Computed values

double perovskite NbLaCa2O6 (-1% uniaxial strain along [001]) was studied in DFT-HSE06, where its calculated lowest direct bandgap equals 5.051 eV.